Computed values

* *H<sub>2</sub>O → *OH + *H on Mo(110) predosed with chlorine to 8.9 atoms nm⁻², A = 1.12 nm²: harmonic transition-state theory on optB88-vdW//rev-vdW-DF2 (remark: the same calculation in rev-vdW-DF2 missed its lab check on clean surfaces' barriers; the layer rearranges into a higher form than its reference, and a lower one may exist; the barrier may be too high, as the path starts above the reactants' lowest state) log10 of the backward rate constant in s⁻¹ (300 °C, per site at unit coverages) -1.5